DFT results

Ba3Bi2Na3P in #157, neutral missing barium atom, 27-atom supercell, referenced to the pure elements / PET-OMat-S (machine-learned potential) / defect formation energy 2.9 eV
CuGe2PdSr in #119 / r2SCAN+SOC / near-Fermi-level density of states (DOS, window half-width ≈ 0.2 eV) 0.452 states/eV per atom
AgBaGa3 in #107 / r²SCAN / unit-cell parameter a 4.537 angstrom / lattice parameter c 11.18 angstrom
Ga2In3Te5 (100) surface in #139, 8.6 Å thick / PET-OMat-S (machine-learned potential) / specific surface energy 0.2 J/m²
Ga6InSb7 in #1, neutral missing gallium atom (site 1 of 6), cell size N_atoms = 28 / r²SCAN / avg. 1NN radial relaxation around the defect (+ outward, − inward) -0.302 angstrom / max. displacement of host atoms 0.405 angstrom
SSe2TeZn4 in #82, neutral zinc on the sulfur site, cell size N_atoms = 32 / GGA-PBEsol (remark: doubtful: the moment doesn't fit the electron count, so bands are partly filled on this k-mesh) / net spin magnetic moment per cell 0.812 μ_B / maximum local spin moment 0.093 μ_B
Cl6Cr2In (11-20) surface in #162, 6.2 Å thick / DFT-LDA / ionization potential (IP) 5.7 eV
delta-Pd2Al3 in P-3m1, Ge substituting for Al (11-fold site), 1 in 27 / GGA-PBEsol / substitution energy 0.7 eV